Simulation summary

* GaN, nearest-neighbor B_Ga–V_Ga pair, charge -2, spin 1/2, about C1 symmetry: hybrid DFT (HSE06) total net spin on boron atoms -0.01 electrons, total net spin on gallium atoms 0.00 electrons, total net spin on nitrogen atoms 1.02 electrons
* the gas-phase dissociation TiCl3(OiPr)⁻ → TiCl3⁻ + OiPr: ωB97M-V//ωB97X-D3(BJ) (remark: not checked against measurements) dissociation energy at 0 K 4.17 eV